Simulation summary

1. AgCuSnTe3 (space group P21/m), element: Sn: r2SCAN+rVV10, calibrated isomer shift of ¹¹⁹Sn 2.92 mm/s